Ca₂N contact to 1L-h-BN; r²SCAN+rVV10; work of separation without relaxation 0.146 J/m^2; sheet-to-surface distance 4.42 Å; contact work function 3.556 eV; vacuum level shift on adding the 2D layer -0.569 eV
Fm3̄m Li₂O(111) with a P6₃/mmc PtSb(101̄0) overlayer; r²SCAN+rVV10; smallest cross-interface atomic separation 2.13 Å; potential step due to the interface dipole 1.92 eV
Co(0001) contact to 1L-BiOBr; r²SCAN+rVV10 with HSE06 band edges (remark: this method failed a lab check: a barrier's change between two contacts, against spectra); p-type barrier height 3.517 eV
P4mm BaTiO₃(100) with a P3̄m1 SnSe₂(0001) overlayer; r²SCAN+rVV10; work of separation 0.44 J/m^2; smallest cross-interface atomic separation 3.34 Å
PdIn on CdZnTe2(001); r²SCAN with HSE06 band edges (remark: this method failed a lab check: a barrier's change between two contacts on one III–V crystal; this method failed a lab check: a barrier's change between two nitrides or other such compounds on Si or Ge); n-type barrier height 0.68 eV; p-type barrier height 0.80 eV
crystalline TaZr on amorphous HfSiO4 with 7 O/nm² between them; r²SCAN with HSE06 band edges (remark: a learned potential made the glass; doubtful); p-type barrier height 4.858 eV
I4̄2m Cu₂ZnSiTe₄(001) with a Pm3̄m NdHg(100) overlayer; r²SCAN+rVV10; smallest cross-interface atomic separation 2.85 Å; potential step due to the interface dipole -1.66 eV
amorphous Si0.6Y0.4O1.8 on monolayer MoSe2; r2SCAN meta-GGA (remark: a learned potential made the glass; this method failed its lab check); insulator density 3.371 g/cm3; insulator ε∞ 2.728